At the derived from HSE06, and from the study of self-trapping (r2SCAN, with the carrier's self-interaction removed) level, scheelite-type CaMoO4 (I41/a, No. 88) shows a theoretical bandgap minus the depth of the self-trapped hole (STH) level of 3.51 eV.